DFT results

We ran r2SCAN on LiAsSe2(110) surface (C2/m) (21.6 Å thin film) (remark: doubtful: the cells may differ in a second way, such as a distortion that only some of them made, so their differences needn't come from the stated change) and found that its surface energy is 0.1 J/m2.
When Ag (Fm-3m) is measured, the mean surface energy is 1.14 J/m² (crystal-vapor). When 4H hexagonal metallic silver(0001) surface (4.7 Å thin film) is calculated with revPBE (remark: doubtful: it includes the strain energy of another functional's geometry), the surface energy is 0.6 J/m2.
When PtNiSi (I-4m2) is calculated with PBE, the energy of formation is -0.6 eV/atom.
We ran PBE on ordered GaAs0.8Sb0.2 (R3m) and found that its elastic constant C44 is 33.06 GPa.